Computed values

* AlCu6 (R-3m), (11-20)-oriented surface, film 3.9 angstroms in thickness: HSE06 (remark: doubtful: it includes the strain energy of another functional's geometry) surface energy per unit area 1.4 J m-2
* InTeS2 (R-3m), (10-10)-oriented surface, film 6.5 angstroms in thickness: r²SCAN (remark: doubtful: the reference from which the result counts may be unsound) surface energy per unit area 0.4 J m-2
* Au3TiMg2 (P4/mmm), (110)-oriented surface, film 8.9 angstroms in thickness: mBEEF (remark: doubtful: it includes the strain energy of another functional's geometry) surface energy per unit area 1.1 J m-2
* La4Mg5Ca (P4/mmm), (110)-oriented surface, film 11.1 angstroms in thickness: SevenNet-l3i5 (machine-learned potential) surface energy per unit area 0.5 J m-2
* Co5IrSc6 (Cmmm), (010)-oriented surface, film 6.6 angstroms in thickness: PBEsol surface energy per unit area 2.0 J m-2
* InPd4Y5 (P4/mmm), (110)-oriented surface, film 4.9 angstroms in thickness: r²SCAN+SOC (remark: doubtful: it includes the strain energy of another functional's geometry) surface energy per unit area 1.0 J m-2
* Ni4CaSb2 (P4_2/mnm), (100)-oriented surface, film 11.3 angstroms in thickness: PBEsol surface energy per unit area 1.0 J m-2
* Ti3Ni3GeSi2 (P-62m), (10-10) surface, 5.3 Å film: PBEsol surface energy per unit area 2.9 J m-2